formula  space group  case  method  remark  result
Nb3WS8  Cm, #8  neutral interstitial B (B_i), pure-element reservoirs, 36-atom supercell  vdW-DF  doubtful: it includes the strain energy of another functional's geometry  energy of formation 0.49 eV
Mg3Cd2ZnS6  P3m1  Ga substituting for Zn, 1 in 4  DFT-PBEsol  -  substitution energy 1.10 eV
LaPdGaAl  R3m, #160  (11-20) surface plane, thickness t = 8.5 Å  hybrid DFT (HSE06)  doubtful: it includes the strain energy of another functional's geometry  surface energy σ 1.26 J/m²
Sc2Te3  R-3, #148  -  DFT (r2SCAN)  -  calculated bandgap 0.58 eV
Bi2SiO5  Cmc21, #36  -  DFT (r2SCAN)  -  atomic volume 14.0 A^3/atom
SrScAgSSe2  Cmcm, #63  (110) surface plane, thickness t = 11.5 Å  DFT (LDA)  doubtful: it includes the strain energy of another functional's geometry  surface energy σ 0.76 J/m²
Ba4AgIn  P4/mmm, #123  -  DFT (r2SCAN)  -  DOS within ~0.2 eV of EF 1.152 states/eV per atom
Li3CeAs2  P-3m1, #164  -  DFT (r2SCAN)  -  net magnetization 0.16 μ_B/atom